DFT results

crystal, space group, case, functional, remark, result
ordered Ta₀.₅Nb₀.₅C, P6̄m2, "(112̄0) surface plane, t_film = 9.1 Å", GGA-PBEsol, -, avg. NN distance rNN 2.152 Å; geometric slab thickness excluding atomic radii 7.460 Å; smallest interatomic separation 2.021 Å
lithium silver copper antimonide Li₄AgCuSb₂, R3m, "(112̄0) surface plane, t_film = 4.6 Å", GGA-PBE, -, avg. NN distance rNN 2.636 Å; geometric slab thickness excluding atomic radii 2.995 Å; smallest interatomic separation 2.555 Å
hafnium vanadium silicide HfVSi, P4/nmm, "(100) surface plane, t_film = 5.4 Å", r²SCAN, -, avg. NN distance rNN 2.562 Å; geometric slab thickness excluding atomic radii 3.726 Å; smallest interatomic separation 2.488 Å
CoCu₂ intermetallic, Fm3̄m, "(111) surface plane, t_film = 16.0 Å", GGA-PBE, "doubtful: the cells may differ in a second way, such as a distortion that only some of them made, so their differences needn't come from the stated change", avg. NN distance rNN 2.368 Å; geometric slab thickness excluding atomic radii 12.89 Å; smallest interatomic separation 2.341 Å
graphite (C), P6₃/mmc, "isolated sheet, 1-layer slab", rev-vdW-DF2, -, avg. NN distance rNN 1.423 Å; distance between the outermost atomic planes 0.000 Å; lattice constant a 2.465 Å
TiNiSi, P4/nmm, "(001) surface, 12.4 Å film", GGA-PBE, -, avg. NN distance rNN 2.449 Å; geometric slab thickness excluding atomic radii 9.987 Å; smallest interatomic separation 2.366 Å
titanium oxide TiO₂, P3₁21, "(101̄1) surface plane, t_film = 3.9 Å", r²SCAN, doubtful, avg. NN distance rNN 1.866 Å; smallest interatomic separation 1.862 Å
NbMo₅ intermetallic, -, "slab model of the (100) surface, ~8 Å slab cut parallel to {111} of the cubic parent structure, with Ta occupying the outermost Mo sites", GGA-PBE, -, avg. NN distance rNN 2.639 Å; distance between the outermost atomic planes 6.966 Å; nearest-neighbor distance between a substituted site and the rest of the film 2.570 Å
MoSi2-type Ti2Pd, I4/mmm, "(110) surface, 8.8 Å film", GGA-PBE, -, avg. NN distance rNN 2.692 Å; geometric slab thickness excluding atomic radii 6.588 Å; smallest interatomic separation 2.678 Å
LaSO, Cmce, "(110) surface plane, t_film = 5.4 Å", r²SCAN, -, avg. NN distance rNN 2.152 Å; geometric slab thickness excluding atomic radii 4.506 Å; smallest interatomic separation 2.103 Å
K2NiF4-type Sr₂VO₄, -, "(001) surface plane, t_film = 18.8 Å", r²SCAN, -, avg. NN distance rNN 2.107 Å; geometric slab thickness excluding atomic radii 16.66 Å; smallest interatomic separation 1.897 Å
In₃NAs₂, I4̄m2, "(100) surface plane, t_film = 8.1 Å", r²SCAN, -, avg. NN distance rNN 2.384 Å; geometric slab thickness excluding atomic radii 6.872 Å; smallest interatomic separation 2.131 Å